Computed values

crystal	space group	case	functional	result
MoPt2-type VNi2	-	-	DFT (PBE)	heat of formation -0.25 eV/atom
rhombohedral CuAl3(0 1 0)	#166	4.2 Å film	DFT (PBEsol)	WF 4.53 eV
α-SnO	#129	Cu-on-Sn substitution (CuSn), 1 in 16	rVV10	substitution energy E_sub 2.00 eV
orthorhombic GaAl3N4	#26	Zn-on-Al substitution (ZnAl) (site 1 of 3), 1 in 12	DFT (PBE)	substitution energy E_sub 4.45 eV